Computed values

rocksalt-structured AlN with 12.5% of its cation sites taken by Zn and 12.5% by Si, zero external stress, random alloy modelled by one Al<sub>36</sub>Zn<sub>6</sub>Si<sub>6</sub>N<sub>48</sub> SQS; LDA (remark: the same calculation in HSE06 missed its lab check); computed bandgap (counting any defect levels) 2.79 eV
m-ZrO<sub>2</sub> (space group P21/c) with substitutional Gd at 6.25% and Ce at 3.12% of cation sites plus charge-compensating vacancies at 1.56% of O sites, zero external stress, random alloy modelled by one Zr<sub>29</sub>Gd<sub>2</sub>CeO<sub>63</sub> SQS; HSE06 on r2SCAN+rVV10 geometries (remark: not checked against measurements; 4f levels left out); computed bandgap (counting any defect levels) 3.64 eV
P21/c monoclinic phase of ZrO<sub>2</sub> with Ge dopants occupying 6.25% of cation sites, in-plane lattice fixed to the polar phase's (001) plane at +1% biaxial strain, most stable orientation of this phase, one Zr<sub>30</sub>Ge<sub>2</sub>O<sub>64</sub> special quasirandom structure; r2SCAN (remark: not checked against measurements); computed bandgap (counting any defect levels) 4.16 eV
monoclinic P21/c HfO<sub>2</sub>, ε<sub>xx</sub> = ε<sub>yy</sub> = -3% referred to the polar phase's (001) plane, this phase's own lowest-energy orientation; PBEsol (remark: not checked against measurements); computed bandgap 3.93 eV
polar orthorhombic (Pca21) ZrO2 with Ca on 3.12% of the cation sites, compensating vacancies on 1.56% of the O sites and uncompensated vacancies on 1.56% of the O sites, stress-free, one quasi-random Zr31CaO62 cell, uniform polarization reversal with oxygen crossing the cation planes, through Pbcm; HSE06 on r2SCAN+rVV10 geometries; computed bandgap (at the transition state) 1.89 eV
perovskite SrHfO3 with 1 Ga for Hf and 1 F for O in 8 formula units, lowest arrangement found, stress-free, space group P1; HSE06 on r2SCAN+rVV10 geometries (remark: not checked against measurements); computed bandgap 5.81 eV
ZrO<sub>2</sub> (polar orthorhombic, No. 29) doped with Al on 6.25% of cation sites and F on 3.12% of anion sites, zero stress, single Zr<sub>30</sub>Al<sub>2</sub>O<sub>62</sub>F<sub>2</sub> SQS, homogeneous polarization switching via the tetragonal phase; HSE06 on r2SCAN+rVV10 geometries; computed bandgap (at the transition state) 5.68 eV
SrHfO<sub>3</sub> perovskite with 2 Al on Hf sites and 1 oxygen vacancy per 8 f.u., lowest arrangement found, stress-free, space group Amm2; HSE06 on r2SCAN+rVV10 geometries (remark: not checked against measurements); computed bandgap 4.92 eV
polar Pca2₁ HfO<sub>2</sub> containing Sr on 3.12% of cation sites together with compensating O-site vacancies on 1.56% of O sites, in-plane lattice fixed to the polar phase's (001) plane at -2% biaxial strain, most stable orientation of this phase, one Hf<sub>31</sub>SrO<sub>63</sub> special quasirandom structure; HSE06 on r2SCAN+rVV10 geometries (remark: not checked against measurements); computed bandgap (counting any defect levels) 5.35 eV
charge-compensated wurtzite Ga<sub>0.75</sub>Sc<sub>0.25</sub>N with 4.17% of the cation sites and 4.17% of the N sites vacant, zero external stress, random alloy modelled by one Ga<sub>34</sub>Sc<sub>12</sub>N<sub>46</sub> SQS; HSE06 on r2SCAN+rVV10 geometries (remark: this method missed its lab check); computed bandgap (counting any defect levels) 2.56 eV
Hf<sub>0.5</sub>Zr<sub>0.5</sub>O<sub>2</sub> with tungsten on 12.5% of its cation sites and charge-compensating vacancies on 6.25% of its cation sites, in the polar orthorhombic Pca2_1 phase, at zero stress, one Zr<sub>14</sub>Hf<sub>12</sub>W<sub>4</sub>O<sub>64</sub> SQS realization, spatially uniform switching, roles of polar and spacer layers exchanged; HSE06 on r2SCAN+rVV10 geometries (remark: the polar phase is strongly distorted); computed bandgap (at the transition state) 4.00 eV
Lu,Nb-codoped polar orthorhombic ZrO<sub>2</sub> (Pca2₁) with 12.5% Lu and 12.5% Nb on the cation sites, zero external stress, random alloy modelled by one Zr<sub>24</sub>Lu<sub>4</sub>Nb<sub>4</sub>O<sub>64</sub> SQS; HSE06 (remark: not checked against measurements); computed bandgap (counting any defect levels) 4.70 eV
Ti-doped polar orthorhombic Hf<sub>0.5</sub>Zr<sub>0.5</sub>O<sub>2</sub> (Pca2₁) with Ti on 6.25% of cation sites, (111) epitaxial film, biaxial strain of -1%, alloy modelled by one Hf<sub>15</sub>Zr<sub>15</sub>Ti<sub>2</sub>O<sub>64</sub> SQS, spatially uniform switching via a tetragonal structure; HSE06 on r2SCAN+rVV10 geometries; computed bandgap (at the transition state) 4.77 eV
rutile TiO<sub>2</sub>, (101) epitaxial film at a biaxial misfit strain of 0%, P42/mnm phase; HSE06 on r2SCAN+rVV10 geometries (remark: not checked against measurements); computed bandgap 3.40 eV
layer-ordered wurtzite AlN with Y on 25% of cation sites, all in every second (0001) cation layer, Al<sub>36</sub>Y<sub>12</sub>N<sub>48</sub> periodic cell, no epitaxial constraint, relaxed lattice; HSE06 (remark: this method missed its lab check); computed bandgap (counting any defect levels) 3.80 eV
HfO<sub>2</sub>, tetragonal, S.G. P42/nmc, cation sites 3.12% In and 3.12% Ta, zero external stress, random alloy modelled by one Hf<sub>30</sub>InTaO<sub>64</sub> SQS; PBEsol (remark: not checked against measurements; the tetragonal cell is distorted, and is tetragonal only on average; the atoms moved further after the cell was relaxed, which leaves some stress); computed bandgap (counting any defect levels) 3.94 eV
aluminum- and scandium-doped Pca2_1 ZrO<sub>2</sub> with the two dopants on 3.12% and 3.12% of the cation sites respectively and 1.56% of the O sites vacant for charge compensation, at zero stress, one Zr<sub>30</sub>AlScO<sub>63</sub> SQS realization, spatially uniform switching, roles of polar and spacer layers exchanged; HSE06 on r2SCAN+rVV10 geometries; computed bandgap (at the transition state) 5.14 eV
rutile TiO<sub>2</sub>, C2 film, (100) orientation, epitaxially clamped to WO<sub>2</sub>; HSE06 on r2SCAN+rVV10 geometries (remark: not checked against measurements; one mode may be slightly unstable); computed bandgap 3.70 eV
wurtzite AlN containing 12.5 at.% boron relative to total cations, stress-free, one Al<sub>42</sub>B<sub>6</sub>N<sub>48</sub> SQS, most favourable unconstrained ferroelectric reversal path identified in a cell of 48 f.u.; HSE06 on r2SCAN+rVV10 geometries; computed bandgap (at the transition state) 5.32 eV
B3-type GaN with cation-site occupancies of 16.7% Ca and 16.7% Hf, zero external stress, random alloy modelled by one Ga<sub>32</sub>Ca<sub>8</sub>Hf<sub>8</sub>N<sub>48</sub> SQS; r2SCAN (remark: the same calculation in HSE06 missed its lab check); computed bandgap (counting any defect levels) 1.76 eV
Ti-doped wurtzite ZnO with Ti on 2.08% of cation sites and charge-compensating vacancies on 2.08% of cation sites, zero external stress, random alloy modelled by one Zn<sub>46</sub>TiO<sub>48</sub> SQS; r2SCAN (remark: the same calculation in HSE06 missed its lab check); computed bandgap (counting any defect levels) 1.23 eV
CaHfO<sub>3</sub> (hexagonal, 4H polytype), P31c structure at its equilibrium lattice parameters; HSE06 on r2SCAN+rVV10 geometries (remark: not checked against measurements; the 4H hexagonal cell's phonons weren't tested); computed bandgap 6.00 eV
Pca2_1 ZrO<sub>2</sub>:Ge with 3.12% Ge on the cation sublattice and 1.56% uncompensated O vacancies on the O sublattice, zero external stress, random alloy modelled by one Zr<sub>31</sub>GeO<sub>63</sub> SQS; r2SCAN (remark: not checked against measurements); computed bandgap (counting any defect levels) 3.01 eV
ZrO<sub>2</sub>, tetragonal, S.G. P42/nmc, cation sites 12.5% In and 12.5% Ta, zero external stress, random alloy modelled by one Zr<sub>24</sub>In<sub>4</sub>Ta<sub>4</sub>O<sub>64</sub> SQS; HSE06 (remark: not checked against measurements; the tetragonal cell is distorted, and is tetragonal only on average); computed bandgap (counting any defect levels) 5.57 eV
wurtzite AlN containing 33.3 at.% lanthanum relative to total cations, zero external stress, random alloy modelled by one Al<sub>32</sub>La<sub>16</sub>N<sub>48</sub> SQS; LDA (remark: the same calculation in HSE06 missed its lab check); computed bandgap (counting any defect levels) 1.75 eV
Zn-doped Al<sub>0.67</sub>Sc<sub>0.33</sub>N in the planar-constrained layered hexagonal phase (18.8% cation substitution, compensating vacancies at 6.25% of N sites), zero external stress, random alloy modelled by one Al<sub>23</sub>Sc<sub>16</sub>Zn<sub>9</sub>N<sub>45</sub> SQS; HSE06 on r2SCAN+rVV10 geometries (remark: this method missed its lab check); computed bandgap (counting any defect levels) 1.89 eV
AbBcA BaCcB configuration of double-layer Ga<sub>2</sub>S<sub>3</sub> (α-In<sub>2</sub>Se<sub>3</sub> structure type, outer cations tetrahedral, inner cations octahedral), stacking written from the bottom layer up, anion sites capitalized; r2SCAN+rVV10 (remark: not checked against measurements); computed bandgap 2.08 eV
ZrO<sub>2</sub>, tetragonal, S.G. P42/nmc, cation sites 6.25% Sc and 3.12% Mo, zero external stress, random alloy modelled by one Zr<sub>29</sub>Sc<sub>2</sub>MoO<sub>64</sub> SQS; r2SCAN+rVV10 (remark: not checked against measurements); computed bandgap (counting any defect levels) 2.70 eV
1L-AlTe (GaSe type) on polar 1L α-In<sub>2</sub>Se<sub>3</sub>, 1×1 on 1×1 cells, the polar layer strained to fit, the polar layer's dipole away from GaSe-type AlTe, which lies on its sixfold side; rev-vdW-DF2 with spin-orbit coupling (remark: not checked against measurements); computed bandgap 0.21 eV
zinc blende AlN with Sr on 16.7% of the cation sites and Sn on 16.7% of the cation sites, stress-free, one quasi-random Al32Sr8Sn8N48 cell; LDA (remark: the same calculation in HSE06 missed its lab check); computed bandgap (counting any defect levels) 0.80 eV
wurtzite GaN with Ge on 18.8% of the cation sites and compensating vacancies on 6.25% of the cation sites, stress-free, one quasi-random Ga36Ge9N48 cell, uniform polarization reversal through the layered hexagonal structure; HSE06 on r2SCAN+rVV10 geometries; computed bandgap (at the transition state) 2.45 eV
polar Pca2₁ Hf<sub>0.5</sub>Zr<sub>0.5</sub>O<sub>2</sub> containing Gd on 6.25% of cation sites together with compensating O-site vacancies on 1.56% of O sites, ε = +2% (biaxial), (111) film, Hf<sub>15</sub>Zr<sub>15</sub>Gd<sub>2</sub>O<sub>63</sub> SQS supercell, uniform P reversal, oxygen moving across the cation planes via a Pbcm structure; HSE06 on r2SCAN+rVV10 geometries (remark: 4f levels left out); computed bandgap (at the transition state) 4.97 eV